With r2SCAN+D3(BJ)-ATM, we obtain for the (10-11) surface of ilmenite-type ZnSnO3 (space group R-3) (17.5 Å film) a γ_surf of 2.04 J m⁻².

With PBEsol, we obtain for the (001) surface of α-Np (t_film = 5.9 Å) a γ_surf of 2.75 J m⁻².